Computed values

We ran DFT-r2SCAN on C2O6SrZn (#118) (species: CO2, start: crystal) and found that its relative mass loss Δm/m0 for the first CO2 release step is 16.1 %.